First-principles data

the first transition state for hydrolysis of the In-P bond of the InP cluster model In(OH)2(H2O)-PH2 in aqueous solution (1 further explicit water, in pure water, hydrolysis; at this point: 3 H transfers) was studied in ωB97M-V/SMD//B3LYP-D4, where its Wiberg bond index of the In–P bond to the leaving group equals 0.69, its central In atomic charge (IAO) equals 1.44 e and its q_IAO(leaving P) equals -0.08 e.
the fourth intermediate in the aqueous oxidation of the In-P bond of In(OH)2(H2O)-PH2 (a cluster model of InP) by H2O2 (3 further explicit waters, etchant at 1 mol/L, multistep oxidation; at this point: with the bond whole and a new group other than water on the metal after the oxidant has split) was studied in ωB97M-V/SMD//B3LYP-D4, where its Wiberg bond index of the In–P bond to the leaving group equals 0.69, its central In atomic charge (IAO) equals 1.38 e and its q_IAO(leaving P) equals 0.86 e.
intermediate 1 in the scission of the In-P bond of InP (cluster model In(OH)2(H2O)-PH2) by HF in an aqueous medium (3 further explicit waters, etchant at 1 mol/L, a path on which the metal first binds the new group; at this point: with the bond whole and no new group other than water on the metal) was studied in ωB97M-V/SMD//B3LYP-D4, where its Wiberg bond index of the In–P bond to the leaving group equals 0.44, its central In atomic charge (IAO) equals 1.48 e and its q_IAO(leaving P) equals 0.20 e.
Within ωB97M-V/SMD//B3LYP-D4, intermediate 1 in the scission of the In-P bond of InP (cluster model In(OH)2(H2O)-PH2) by HCl in an aqueous medium (3 further explicit waters, etchant at 1 mol/L, its parts already together, a path on which the metal first binds the new group; at this point: with the bond whole and a new group other than water on the metal) is found to have a Wiberg bond index of the In–P bond to the leaving group of 0.93, a central In atomic charge (IAO) of 1.23 e, a q_IAO(leaving P) of -0.24 e and a WBI of the newly formed In–Cl bond of 0.69.
Within ωB97M-V/SMD//B3LYP-D4, the intermediate in the aqueous cleavage of the In-P bond of In(OH)2(H2O)-PH2 (a cluster model of InP) by water (3 further explicit waters, in pure water, hydrolysis; at this point: with the bond whole and no new group other than water on the metal) is found to have a Wiberg bond index of the In–P bond to the leaving group of 0.44, a central In atomic charge (IAO) of 1.49 e and a q_IAO(leaving P) of 0.20 e.
Within ωB97M-V/SMD//B3LYP-D4, the second intermediate in the aqueous oxidation of the In-P bond of In(OH)2(H2O)-PH2 (a cluster model of InP) by H2O2 with H3O⁺ (3 further explicit waters, etchant at 1 mol/L, its parts already together, multistep oxidation; at this point: with the bond whole and a new group other than water on the metal after the oxidant has split) is found to have a Wiberg bond index of the In–P bond to the leaving group of 0.64, a central In atomic charge (IAO) of 1.43 e and a q_IAO(leaving P) of 0.81 e.
the fifth transition state in the aqueous oxidation of the In-P bond of In(OH)2(H2O)-PH2 (a cluster model of InP) by H2O2 (3 further explicit waters, etchant at 1 mol/L, multistep oxidation; at this point: 2 H transfers) was studied in ωB97M-V/SMD//B3LYP-D4, where its Wiberg bond index of the In–P bond to the leaving group equals 0.56, its central In atomic charge (IAO) equals 1.41 e and its q_IAO(leaving P) equals 0.78 e.
the first transition state in the aqueous cleavage of the In-P bond of In(OH)2(H2O)-PH2 (a cluster model of InP) by acid hydrolysis with H3O⁺ (3 further explicit waters, etchant at 1 mol/L, hydrolysis; at this point: H transfer) was studied in ωB97M-V/SMD//B3LYP-D4, where its Wiberg bond index of the In–P bond to the leaving group equals 0.74, its central In atomic charge (IAO) equals 1.48 e and its q_IAO(leaving P) equals 0.01 e.
Within ωB97M-V/SMD//B3LYP-D4, INT2 for In–P cleavage by H2SO4 in the InP cluster model In(OH)2(H2O)-PH2 in aqueous solution (3 further explicit waters, etchant at 1 mol/L, its parts already together, a path on which the metal first binds the new group; at this point: with the bond whole and a new group other than water on the metal) is found to have a Wiberg bond index of the In–P bond to the leaving group of 0.53, a central In atomic charge (IAO) of 1.46 e and a q_IAO(leaving P) of 0.23 e.
the first transition state (TS1) along the pathway by which H2SO4 breaks the In–P bond of In(OH)2(H2O)-PH2 (a cluster representing InP) in water (3 further explicit waters, etchant at 1 mol/L, its parts already together, a path on which the metal first binds the new group; at this point: In-O forms) was studied in ωB97M-V/SMD//B3LYP-D4, where its Wiberg bond index of the In–P bond to the leaving group equals 0.94, its central In atomic charge (IAO) equals 1.36 e, its q_IAO(leaving P) equals -0.24 e and its Wiberg index of the developing In···O bond equals 0.09.
Within ωB97M-V/SMD//B3LYP-D4, the first transition state in the aqueous oxidation of the In-P bond of In(OH)2(H2O)-PH2 (a cluster model of InP) by Cl2 (3 further explicit waters, etchant at 1 mol/L, multistep oxidation; at this point: P-Cl forms and Cl-Cl breaks) is found to have a Wiberg bond index of the In–P bond to the leaving group of 0.92, a central In atomic charge (IAO) of 1.34 e and a q_IAO(leaving P) of -0.26 e.
the first intermediate in the aqueous cleavage of the In-P bond of In(OH)2(H2O)-PH2 (a cluster model of InP) by acetic acid (3 further explicit waters, etchant at 1 mol/L, a path on which the metal first binds the new group; at this point: with the bond whole and a new group other than water on the metal) was studied in ωB97M-V/SMD//B3LYP-D4, where its Wiberg bond index of the In–P bond to the leaving group equals 0.94, its central In atomic charge (IAO) equals 1.32 e and its q_IAO(leaving P) equals -0.24 e.
the first transition state in the aqueous cleavage of the In-P bond of InCl2(H2O)-PH2 (a cluster model of InP) by HBr (3 further explicit waters, etchant at 1 mol/L, its parts already together, a path on which the metal first binds the new group; at this point: In-Br forms) was studied in ωB97M-V/SMD//B3LYP-D4, where its Wiberg bond index of the In–P bond to the leaving group equals 0.93, its central In atomic charge (IAO) equals 1.01 e, its q_IAO(leaving P) equals -0.22 e and its Wiberg index of the developing In···Br bond equals 0.23.
the first transition state in the aqueous cleavage of the In-P bond of InCl2(H2O)-PH2 (a cluster model of InP) by HF (3 further explicit waters, etchant at 1 mol/L, a path on which the metal first binds the new group; at this point: In-F forms and H transfer) was studied in ωB97M-V/SMD//B3LYP-D4, where its Wiberg bond index of the In–P bond to the leaving group equals 0.91, its central In atomic charge (IAO) equals 1.07 e, its q_IAO(leaving P) equals -0.24 e and its Wiberg index of the developing In···F bond equals 0.14.
Within ωB97M-V/SMD//B3LYP-D4, the first intermediate in the aqueous cleavage of the In-P bond of InCl2(H2O)-PH2 (a cluster model of InP) by HCl (3 further explicit waters, etchant at 1 mol/L, its parts already together, a path on which the metal first binds the new group; at this point: with the bond whole and a new group other than water on the metal) is found to have a Wiberg bond index of the In–P bond to the leaving group of 0.92, a central In atomic charge (IAO) of 0.96 e and a q_IAO(leaving P) of -0.23 e.